Simulation summary

The H interstitial (H_i) in rhombohedral MgWN2 in R3m, #160 was studied in r²SCAN (remark: may include the filling of a band), where its binding energy of a single interstitial H atom equals -3.15 eV. orthorhombic Ti2OsO6 in Pbcn, #60 was studied in r²SCAN, where its total magnetic moment per atom equals 0.00 μ_B/atom. Within r2SCAN+rVV10, a (101)-oriented tetragonal Tl2ZnSiS4 surface in I-4, #82 is found to have a surface formation energy of 0.38 J/m2. trigonal Ti16Ni48C in P3m1, #156 (ISPIN = 1) was studied in r²SCAN, where its D_calc equals 8.09 g/cm^3, its energy of cohesion equals 5.14 eV atom⁻¹ and its electronic DOS g(EF) equals 0.358 per eV per atom. Within a learned potential, on a structure that the potential relaxed and DFT didn't, cubic Mg3MoPd8Zn4 in Pm-3m, #221 is found to have a volume after relaxation with a machine-learning interatomic potential instead of DFT of 14.55 Å^3/atom, an E_f (MLIP energy and geometry, not DFT-relaxed) of -0.522 eV atom⁻¹ and a ΔE_MLIP vs. competing phases (MLIP-relaxed, not DFT-relaxed) of 128 meV atom⁻¹. monoclinic ZnIn2(P2S6)2 in P2/c, #13 was studied in HSE, where its calculated band-gap energy (incl. SOC) equals 2.61 eV. Within r²SCAN, trigonal Sn5As6 in P-3m1, #164 (ISPIN = 1) is found to have a volume per atom of 24.3 Å^3/atom. monoclinic Ag2ZrO3 in C2/m, #12 was studied in r²SCAN, where its D_calc equals 6.45 g/cm^3, its energy above the convex hull of competing phases equals 53 meV atom⁻¹ and its energy of cohesion equals 5.22 eV atom⁻¹. Within HSE06 without dispersion (on r2SCAN+U+rVV10's structures), Cu(NO3)2 in P21/c (scheme: MBD-FI, parts: layers) is found to have an exfoliation energy E_exf at the HSE06 level with no vdW term of -2.5 meV/Å². Mg4Nb2O9 in P-3c1 was studied in HSE, where its calculated smallest direct gap equals 5.27 eV. Within r²SCAN, tetragonal Co3PdPt2 in P4/mmm, #123 is found to have a maximum local moment m_max of 2.20 μB, a saturation magnetization of 1.07 T, an absolute spin polarisation at the Fermi level of 60 % and a magnetic energy difference ΔE = E_other − EFM (lowest-energy other order) of 36 meV per magnetic atom. The (110) face of monoclinic Y4AlO6(AsO4) in Cc, #9 was studied in r²SCAN (remark: may be polar), where its surface formation energy equals 1.28 J/m2. Within r²SCAN, a (20-21)-oriented hexagonal GdCr7N16 surface in P-6m2, #187 (alternative slab cut) is found to have a surface formation energy of 0.87 J/m2. CaAc2ZrTe6 in P21/c was studied in rev-vdW-DF2, where its total magnetic moment per atom equals 0.00 μ_B/atom. rhombohedral Mg12Zn3GaSe16 in R3m, #160 was studied in HSEsol, where its calculated bandgap energy equals 1.34 eV. Within r²SCAN, tetragonal Ti2Os4SnSi in P4/mmm, #123 is found to have a volume per atom of 14.5 Å^3/atom.